Calculated properties

According to r²SCAN+rVV10, the (101) face of tetragonal CuGa$_{4}$InSe$_{8}$ (P$\bar{4}$2m, #111) (terminated by Se over Se and Ga, from the bulk band edges) has an ionization energy of 5.49 eV.